HSE06 hybrid DFT run on Ti6Cu4In5Pb (space group Amm2) finished: density of states within about 0.4 eV of the Fermi level = 0.443 states/eV per atom